Calculated properties

Q: What does r²SCAN+U give for Fe2 O5 Ti1 [Cmc2_1, no. 36]?
A: The enthalpy of formation is -2.3 eV per atom.
Measurements on Fe2 O5 Ti1 (pseudobrookite, Cmcm) find a formation enthalpy of -1753.5 kJ/mol (298 K).

Q: What does HSE06 give for Ag1 In1 O7 P2 [P2_1/c, no. 14]?
A: The calculated energy gap is 4.5 eV.

Q: What does r2SCAN give for Al10 Ca2 Ga4 O32 Sr10 Te1 [I-4, no. 82]?
A: The enthalpy of formation is -3.0 eV per atom.

Q: What does r²SCAN+rVV10 give for As6 Ga1 In5 Te6 Zn6 [Pmm2, no. 25]?
A: The enthalpy of formation is -0.4 eV per atom.